Calculations on ordered W0.5Mo0.5O3 in Cmm2, orthorhombic (uniaxially strained by -3% along [001]) with r²SCAN (remark: doubtful) yield a hole mass (harmonic mean over directions) of 1.693 m_e.

With SevenNet-l3i5 (machine-learned potential), we obtain for Na2Ba6BiSbO12 in R-3, rhombohedral a bulk modulus of 77 GPa.

With LDA, we obtain for InAl2As3 in P3m1 (+2.4% uniaxial strain along [0001]) (remark: without LO-TO splitting) a highest zone-center phonon frequency of 359 cm⁻¹.

With PBEsol, we obtain for ordered Mg0.25Cd0.25Zn0.5Te in Pm, monoclinic a lowest optical phonon at the zone centre (negative if imaginary) of 23.38 cm⁻¹.

Calculations on ordered AlTe0.5Se0.5 in P-6m2, hexagonal with PBE+D3(BJ) yield a volume of 27 Å³ per atom.

Calculations on VPbS2 (vanadium lead sulfide) in P63/mmc, hexagonal (-3% biaxial strain parallel to (11-20)) with WC (remark: doubtful) yield a density of states within about 0.2 eV of the Fermi level of 0.298 states/eV per atom.

Calculations on Ga2O3 (gallium oxide) in R-3, rhombohedral (in the unit cell of Al2O3) with SevenNet-0 (machine-learned potential) yield a shear modulus (Hill average) of 100.5 GPa, a Young's modulus (Hill average) of 270.3 GPa, an elastic constant C11 of 506.1 GPa, an elastic constant C12 of 273.5 GPa, an elastic constant C13 of 188.4 GPa and an elastic constant C33 of 361.4 GPa. In the lab, unstrained Ga2O3 (β, C2/m) shows a shear modulus of 88 GPa (Voigt average from measured single-crystal stiffnesses) and a Young's modulus of 261 GPa (single crystal, thin suspended crystal, nanomechanical resonator).

Calculations on a 2D form of HfWSe2Te2 with PBEsol (remark: doubtful) yield a work function of 4.9 eV.